With harmonic transition-state theory on RPBE//rev-vdW-DF2, we obtain for Hf(NH2)I* → Hf(NH)I* + H* on Hf/N-terminated HfN(100) (remark: the program warned about an electronic state; the barrier may be too low, as DFT didn't follow the whole path) a log10 of the forward rate constant in s⁻¹ at 200 °C of 5.8, a log10 of the forward rate constant in s⁻¹ at 300 °C of 7.0, a log10 of the forward rate constant in s⁻¹ at 400 °C of 7.9 and a log10 of the backward rate constant in site⁻¹ s⁻¹ at 300 °C and unit coverages of 1.5.
Calculations on Be/O co-substituted wurtzite Al0.67Sc0.33N (4.17% of cation sites Be, 4.17% of anion sites O) (stress-free, Al30Sc16Be2N46O2 SQS supercell, one configuration) with r2SCAN+rVV10 (remark: this method missed its lab check) yield a high-frequency dielectric constant perpendicular to the c axis of 4.90 and a high-frequency dielectric constant parallel to the c axis of 5.14.
With rev-vdW-DF2//r2SCAN+rVV10, we obtain for the reaction Me* + H* → CH4 (ligand's removal by adsorbed hydrogen; following CH4 → Me* + H*) on bare Ru(0001) (1.01 nm² cell) (remark: not checked against measurements) an overall reaction energy, products separated of 0.54 eV, an E_rxn, adsorbed final state, no desorption of 0.44 eV and a product desorption energy of 0.09 eV.
With r2SCAN+rVV10, we obtain for ZrO2 (polar orthorhombic, Pca2_1) co-doped with Y on 6.25% and Ga on 6.25% of cation sites, with charge-compensating vacancies on 3.12% of the O sublattice (cell and ions relaxed to zero stress, single Zr28Y2Ga2O62 SQS cell, single-domain state, 1 along the long axis, 3 along P measured from the fluorite phase) (remark: functionals disagree widely) a clamped-ion piezoelectric constant e33 of 0.56 C/m2 and an internal-strain part of the piezoelectric stress constant e33 of -2.72 C/m2.
With PBE0-D3(BJ)/SMD//B3LYP-D4, we obtain for the aqueous cleavage of the Ga-O bond of Ga(OH)2(H2O)-OSn(OH)3 (a cluster model of an oxide of In, Ga, Zn or Sn, such as IGZO or ITO) by HF2⁻ (3 additional explicit water molecules, 1 M etchant, pathway in which the metal first binds the incoming group) (remark: this method missed its lab check; the change with temperature is unreliable; the metal has fewer neighbors than in many solids, so may react far more easily than its film; the metal may hold too few waters; ωB97M-V's barriers on metals are below measured ones; forms with a further bridge, which can be much lower, were left out) a log₁₀(k_TST/s⁻¹) per bond (80 °C, [etchant] = 1 M) of 10.3.
Calculations on an O atom (bonded to 1 In, 1 Ga and 1 Zn at 1.85 to 2.16 Å) (the higher in coupling of 2 such) in amorphous In-Ga-Zn-O (In:Ga:Zn = 3:2:1) (non-defective cell, melt-quench realization 1) with r2SCAN with semicore states (remark: such values missed their lab check; a learned potential made the glass) yield a C_Q(¹⁷O) of 5.82 MHz.
With transition-state theory on optB88-vdW//r2SCAN+rVV10, we obtain for the reaction N-H* + MoCl5 → N-MoCl4* + HCl on amorphous Si3N4 with 4.3 F and 4.3 NH per nm² (1.16 nm² cell, gas at 10 Pa) (remark: r2SCAN+rVV10 missed its lab check on sticking probabilities; its edge-sharing tetrahedra may be unusually reactive; one patch of a glass that a learned potential made; the slab has a lower form) an Arrhenius activation energy referenced to the adsorbed state at 250 °C of 0.76 eV, a base-10 logarithm of the unimolecular rate constant from the adsorbed state in s⁻¹ at 250 °C of 5.7, a common logarithm of the rate coefficient for the reverse process (per second) at 250 °C of 4.1 and a lg of the reactive collision probability at the surface at 250 °C of -3.1.
With one-shot HSE06 on r2SCAN+rVV10 orbitals and geometries, we obtain for an isolated slab of 4 cation layers cleaved from bulk rutile TiO2 (P42/mnm) along the (110) plane (2×1 slab, coverage of 2 H2O per 38 Å² on each face) (remark: not checked against measurements; sensitive to the arrangement of H) an ionisation energy minus that of the adsorbate-free film (taken from the bulk valence band edge, mean of both sides) of -1.29 eV.
Calculations on As replacing O in monoclinic hafnia (oxygen site having 3 hafnium neighbours, mean distance 2.08 Å, excess of spin-up over spin-down worth 0 μB at charge +7 and 1 μB at charge +6) with HISS (remark: it has rearranged away from the named sites; one charge is never the lowest (negative U); an unsure charge correction; the host also self-traps holes; such values missed their lab check) yield a vertical transition energy for radiative hole capture, initial charge state +6 of 0.26 eV and a vertical optical transition energy for hole ionization at q = +7 of 5.27 eV.
Calculations on thermal TiAl ALD on the Al-terminated (110) face of γ-TiAl with TiCl4 as the first reactant, AlCl3 as the second and H2 as the third (doses: 10 Pa for 2 s then 100 Pa for 10 s then 100 Pa for 10 s, with 5 s purges) with a mean-field microkinetic model on optB88-vdW//rev-vdW-DF2 (worse than guessing on published processes) (remark: this model missed its lab check; saturation is unsure, as dense layers rebuild the surface; etching; that may be false, as this functional puts deposition too far uphill; the amount may depend on the film's assumed reach) yield a net per-cycle Al growth at 400 °C of -7.5 atoms/nm² and a net per-cycle Ti growth at 400 °C of -7.5 atoms/nm².
With ωB97M-V//ωB97X-D3(BJ), we obtain for the gas-phase dissociative ionization e⁻ + HfCl2(NH3) → HfCl2 + NH3⁺ + 2 e⁻ (remark: not checked against measurements; spin-contaminated) a 0 K thermochemical threshold energy of 10.88 eV.
Calculations on an Al vacancy defect neighboring the H interstitial in aluminum nitride (charge -1, spin 1/2, about Cs symmetry, nucleus: H with 1 N at 1.03 Å, part of the defect, 2.65 Å from the atom with the most spin) with DD-PBE0 on HSE06 geometries yield a ¹H Fermi contact coupling of 0.79 MHz, a ¹H dipolar hyperfine coupling T (A∥ = a_iso + 2T) of 3.85 MHz and a spin density integrated over the atom's Voronoi cell of 0.005 electrons.
With LDA, we obtain for Si-substituted Pbca Hf0.5Zr0.5O2 (antipolar orthorhombic), Si/(all cations) = 3.12% (stress-free, Zr16Hf15SiO64 SQS supercell, one configuration) (remark: not checked against measurements) a smallest pseudocubic lattice constant of 4.958 Å, an intermediate axis length of the pseudocubic unit cell of 5.013 Å and a pseudocubic long-axis length of 5.178 Å.
Calculations on a Si atom (in Cl5Si2; bonded to 2 Cl and Si, and to Si of the surface) of the adsorbed product of the step Si-H* + Si2Cl6 → Si-Si(SiCl3)Cl2* + HCl (SiCl3 = trichlorosilyl) on H-covered Si(100)-p(2×1) with all dimers doubly occupied (one H per dimer Si) (surface concentration Γ = 0.85 nm⁻²) with r2SCAN ΔSCF on r2SCAN+rVV10 geometries (remark: not checked against measurements; the product may have lower forms) yield a ΔBE(Si 2p3/2) vs. Si bonded to 3 Cl and Si in Si2Cl6(g) of -2.89 eV, a Si 2p3/2 BE shift due to initial-state effects (ref. Si bound to 3 Cl and Si in Si2Cl6 vapour) of -1.04 eV and a final-state contribution to the Si 2p3/2 core-level shift relative to Si bonded to 3 Cl and Si in gas-phase Si2Cl6 of -1.85 eV.
With ωB97M-V//ωB97X-D3(BJ), we obtain for the unimolecular decomposition CuCl(NH2)⁻ → Cl + Cu(NH2)⁻ in vacuum (remark: not checked against measurements; the double hybrid and the other functionals disagree) a 0 K dissociation energy of 5.57 eV.
Calculations on the reaction RuO4 → RuO3* + O* on Cu2O(100) slab with 5.6 bridge-bonded OH per nm² (native Cu oxide model) (in-plane cell area 1.43 nm², pressure of the gas 10 Pa) with transition-state theory on r2SCAN+rVV10 (remark: this method missed its lab check on sticking probabilities; a lower path may exist; a spin crossing wasn't calculated; a structure isn't fully relaxed; an electron probably moves on adsorption; its electronic state is in doubt; with estimated vibrations) yield a log₁₀ of the Arrhenius prefactor for the surface reaction starting from the adsorbed state, in s⁻¹, at 250 °C of 12.0 and a base-10 logarithm of the unimolecular rate constant from the adsorbed state in s⁻¹ at 250 °C of 2.1.
Calculations on Ga replacing Hf in HZO in Pc (net spin moment: 0 μB for charge -1, 1 μB for charge -2) with HISS (remark: one charge is never the lowest (negative U); such values missed their lab check) yield an E_rel (q = -1, from the q = -2 geometry) of 1.60 eV, an electron–phonon coupling strength (Huang–Rhys factor) in charge state -1, from the geometry of charge state -2 of 40, a ħΩ (charge -1, -1/-2 configuration coordinate) of 36 meV and a ħΩ (charge -2, -1/-2 configuration coordinate) of 30 meV.
Calculations on N replacing O neighboring Si replacing In in c-indium(III) oxide (charge +1, spin 1/2, on the In site with 6 O at a mean 2.19 Å, about C1 symmetry, nucleus: O with 1 Si at 1.68 Å and 2 In at 2.47 to 2.48 Å, 2.74 Å from the atom with the most spin) with HSE06 (remark: this charge is never the stable one) yield a Fermi contact hyperfine coupling a_iso of ¹⁷O of -9.01 MHz, an electron–nuclear dipolar coupling constant T for ¹⁷O (A∥ = A_iso + 2T) of -6.74 MHz, a ¹⁷O quadrupolar coupling constant C_Q of -4.67 MHz, an EFG asymmetry parameter η of 0.34, a spin density integrated over the atom's Voronoi cell of 0.036 electrons and a s-projected spin magnetization within the atom's PAW sphere of 0.001 electrons.
Calculations on the gas-phase dissociation SiMe3(O2CH) → SiMe2(O2CH) + CH3 with B2GP-PLYP-D3(BJ)//ωB97X-D3(BJ) (remark: not checked against measurements) yield a bond cleavage energy at 0 K of 3.91 eV.
Calculations on *CH3CH(CH3)NC(CH3)NC(CH2)CH2 → *CH3C(CH3)NC(CH3)NC(CH2)CH2 + *H over Cu(111) with harmonic transition-state theory on optB88-vdW//rev-vdW-DF2 (remark: the same calculation in rev-vdW-DF2 missed its lab check on barriers) yield a log10 of the forward rate constant in s⁻¹ at 200 °C of 1.4, a log10 of the forward rate constant in s⁻¹ at 300 °C of 3.5, a log10 of the forward rate constant in s⁻¹ at 400 °C of 4.9 and a log10 of the backward rate constant in site⁻¹ s⁻¹ at 300 °C and unit coverages of 6.9.
Calculations on the reaction O-H* + Ru(EtCp)2 → O-Ru(EtCp)* + EtCpH (Ru(EtCp)2 = bis(ethylcyclopentadienyl)ruthenium) at a full inhibitor layer of butylphosphonic acid (bound by BuPO3H2 + OH* → PC4H10O3* + H2O; 5.4 per nm²), less one molecule per cell, on amorphous Al2O3 with 7.2 OH/nm² (in-plane cell area 1.11 nm², pressure of the gas 10 Pa) with transition-state theory on r2SCAN+rVV10 (remark: not checked against measurements; a structure isn't fully relaxed; from a constrained structure, not a true saddle; one patch of a glass that a learned potential made; the final products' energy is unknown; the reference layer relaxed to a lower form; the slab has a lower form; with estimated vibrations) yield a log₁₀ of the net reaction rate per surface site (s⁻¹) at 150 °C, side reactions ignored of -65.6, a log₁₀ of the net reaction rate per surface site (s⁻¹) at 250 °C, side reactions ignored of -53.5 and a log₁₀ of the net reaction rate per surface site (s⁻¹) at 350 °C, side reactions ignored of -45.3.
With ωB97X-D3(BJ), we obtain for gaseous SiMe(OEt)2⁺ (singlet, cation of: diethoxo(methyl)silicon) a zero-point energy of 4.933 eV.
Calculations on a Sc vacancy defect in scandium monosilicide in Cmcm with RPBE + defect scattering theory (remark: not checked against measurements) yield a direction-averaged residual resistivity per atomic percent in the dilute limit of 40.9 μΩ cm per at.%.
Calculations on the gas-phase reaction AlEt3(PH3) → AlEt3 + PH3 with a collision-limit estimate on r2SCAN-D4//PBE0-D3(BJ) (remark: not checked against measurements) yield a log10(k∞,max/s⁻¹) at 200 °C of 11.8 and a log10(k∞,max/s⁻¹) at 300 °C of 12.7.